Calculations on Tl on the Al site in YAg8Al4 (C2/m, #12) (substitution level 1/8) with mBEEF yield an electronic density of states near the Fermi level (within about 0.4 eV) of 0.324 states/eV per atom.

Calculations on the Na2CrF4(010) surface (P2_1/c, #14) (9.4 Å thick) with r2SCAN meta-GGA yield a computed band gap of 1.84 eV.

With BEEF-vdW, we obtain for Mg on the Al site (site 1 of 2) in D022 TaAl3 (I4/mmm, #139) (substitution level 1/27) a substitution energy of 0.78 eV.

With r2SCAN meta-GGA, we obtain for La8Bi2SbAs3Te2 (P-1, #2) an electronic density of states near the Fermi level (within about 0.4 eV) of 0.315 states/eV per atom and an alloy formation enthalpy from the P-1 parent compounds La4BiAs2Te and La4BiSb2Te of 17.75 meV atom⁻¹.

Calculations on the BeZn4S5(11-20) surface (R3m, #160) (3.7 Å thick) with r2SCAN meta-GGA yield an IP of 6.52 eV.

With r²SCAN+SOC, we obtain for the In2Al3P2As3(100) surface (C2, #5) (9.1 Å thick) an IP of 4.80 eV.

Calculations on the lithium niobate-type MgTiO3(11-20) surface (5.1 Å thick) with HISS yield an electron affinity (EA) of 2.53 eV.

With r2SCAN meta-GGA, we obtain for the FePt2(10-10) surface (P6_3/mmc, #194) (14.9 Å thick) an electronic density of states near the Fermi level (within about 0.2 eV) of 0.565 states/eV per atom, a spin polarization ratio near the Fermi energy of -39.26 % and a max. atomic spin moment ms of 3.537 Bohr magnetons.

With rev-vdW-DF2, we obtain for the neutral O vacancy (next to 1 Ge) in Cd4SnGeO8 (C2/m, #12) (28-atom supercell) a computed energy gap between occupied and unoccupied states of 0.000 eV.

Calculations on PtPdGe4 (R-3m, #166) with vdW-DF-cx yield an electronic density of states near the Fermi level (within about 0.4 eV) of 0.423 states/eV per atom.

With HSE06 hybrid DFT, we obtain for Ca2Pd3Pt3Al4 (Cmmm, #65) a bulk modulus K of 127 GPa.

With DFT (PBEsol), we obtain for Ti3MnPt12 (P4/mmm, #123) an electronic density of states near the Fermi level (within about 0.4 eV) of 0.504 states/eV per atom, a spin polarization ratio near the Fermi energy of 14.73 % and a max. atomic spin moment ms of 3.980 Bohr magnetons.